## Be3Cu (#12), neutral Be vacancy defect (site 1 of 3), in the copper-rich limit, using a cell of 24 atoms
LDA results
formation enthalpy: 1.0 eV

## In2AlNP2 (#156), neutral P on the N site, 24-atom simulation cell, with respect to the elemental phases
r2SCAN+D3(BJ) results
remark: doubtful: it includes the strain energy of another functional's geometry
formation enthalpy: -0.9 eV

## TiIrO4 (Cmmm), neutral Ir vacancy, 24-atom cell, from the pure elements
r2SCAN results
remark: doubtful: it includes the strain energy of another functional's geometry
formation enthalpy: 4.1 eV

## C14 ZrOs2, neutral Os vacancy defect (6-fold site), in the osmium-rich limit, using a cell of 36 atoms
r2SCAN results
remark: doubtful: it includes the strain energy of another functional's geometry
formation enthalpy: 3.1 eV